Calculated properties

At the r2SCAN0 level, a Zn-on-Tl substitution (ZnTl) in F3 Mg1 Tl1 (Pm-3m, #221) (site fraction 1/8) (remark: doubtful) shows a calculated max. energy gap near EF of 3.041 eV.